DFT results

According to r2SCAN+rVV10, Pmmn RuB2(001) on Fm-3m Cu(100), fit 3 has a work of separation of 3.13 J/m², a shortest distance across of 2.15 Å and a contact potential of -0.841 eV. At the r2SCAN+rVV10 level, MgB$_2$(0001) [P6/mmm] covered by Ti$_5$Al$_2$C$_3$(0001) [R$\bar{3}$m] shows a work of separation of 8.06 J/m², a shortest distance across of 2.42 Å and a contact potential of -1.21 eV. According to r2SCAN+rVV10, PbTiO$_3$(100) [P4mm] covered by Ti$_2$O$_3$(11$\bar{2}$0) [R$\bar{3}$c] (remark: this method failed a lab check: work of separation) has a work of separation of 1.74 J/m². According to r2SCAN+rVV10, R-3m CuGaO2(01-12) on P-4m2 InGaAs2(001) [zincblende (100)] has a work of separation of 0.801 J/m², a shortest distance across of 1.97 Å and an interface dipole of -0.270 eV.